Computed values

## ordered W0.5Mo0.5O3, two-dimensional (2D) nanosheet
revPBE results
remark: doubtful
ionization energy: 8.09 eV

## ZrPtS2Se2, two-dimensional (2D) nanosheet
PBEsol results
ionization energy: 5.41 eV

## HfSSe, two-dimensional (2D) nanosheet
r2SCAN results
remark: doubtful
ionization energy: 6.05 eV

## ordered GaSe0.5S0.5, two-dimensional (2D) nanosheet
r2SCAN+D3(BJ) results
remark: doubtful
ionization energy: 6.41 eV

## ScGe2SbS5, two-dimensional (2D) nanosheet
r2SCAN results
remark: doubtful
ionization energy: 6.53 eV

## SnBiInTe4, two-dimensional (2D) nanosheet, under an in-plane biaxial strain of -0.75%
LDA results
remark: doubtful
ionization energy: 4.92 eV

## ordered SnS1.5Se0.5, two-dimensional (2D) nanosheet
MS2 results
remark: doubtful
ionization energy: 6.42 eV

## VS2, two-dimensional (2D) nanosheet
r2SCAN results
ionization energy: 6.28 eV

## PbBi2Te4, sheet
PBEsol results
ionization energy: 5.38 eV

## GeSc2Te4, two-dimensional (2D) nanosheet
PBEsol results
ionization energy: 5.29 eV

## Mo2SSe3, sheet, +2% uniaxial strain in its plane, at right angles to a shortest lattice vector, other dimensions held
PBEsol results
remark: doubtful
ionization energy: 5.38 eV

## WTeSe, two-dimensional (2D) nanosheet
PBE results
remark: doubtful
ionization energy: 4.61 eV